1. Cu(N2)(AsF6) (space group P212121): DD-r²SCANH with spin-orbit coupling DD-r²SCANH Eg(min. direct) − Eg(fundamental) 0.01 eV
2. YNiSi (space group Pnma): r2SCAN mean E_vac for a set of vacancies 1.90 eV
3. KZr4N5 (space group R-3m): r²SCAN+rVV10 B0 175 GPa
4. Pd4PbP8 (space group P-1): r2SCAN atomic volume 18.8 Å^3/atom
5. eulytite (bismuth orthosilicate): r²SCAN+rVV10 E_form -2.23 eV/atom
6. Ca3Pd4Pb13 (space group Pmma): r2SCAN D_calc 10.01 g/cc, E_compound − E_competing phases 18 meV/atom, cohesive energy of the solid 3.32 eV/atom, electronic density of states at the Fermi level N(EF) 0.40 per eV per atom
7. AgCuCdSiTe4 (space group I-4): HSE06+D3 E_form -0.20 eV/atom
8. PbHf2O5 (space group P21/c): r2SCAN G 44 GPa, E 107 GPa
9. Cu2SnSeS2 (space group Cmc21): HSE06 computed lowest direct bandgap 0.60 eV, bandgap calculated with spin–orbit coupling (SOC) 0.60 eV
10. AsS3 (11-20) surface (space group P321): r²SCAN+rVV10 specific surface energy 0.11 J m⁻²
11. Ti6IrSnO (space group Pmn21), (103) surface: PBEsol specific surface energy 2.06 J m⁻²
12. Pr2RuI2 (space group P-3m1): r²SCAN+rVV10 (remark: 4f levels left out) computed VBM–CBM gap 0.00 eV